Calculated properties

ωB97X-D3(BJ) gives the exchange reaction InF3(g) + BCl3(g) → InClF2(g) + BCl2F(g) a In-Cl distance (new bond in the first product) of 2.27 Å, a In-Cl Mayer bond order (new bond in the first product) of 1.09, a Hirshfeld charge on the In in the first product of 0.87 e, a B-F distance (new bond in the second product) of 1.32 Å, a B-F Mayer bond order (new bond in the second product) of 1.27 and a Hirshfeld charge on the B in the second product of 0.25 e.